Compound; Symmetry; System; Method; Mean nearest-neighbor separation [Å]; Distance between the top and bottom atomic planes of the slab [Å]; Smallest interatomic separation [Å]
PdTe5 (100); No. 10; film thickness 15.3 Å; r²SCAN; 2.761; 13.65; 2.669
NiCuAl3 (11-20); No. 160; film thickness 6.9 Å; r²SCAN; 2.438; 5.605; 2.334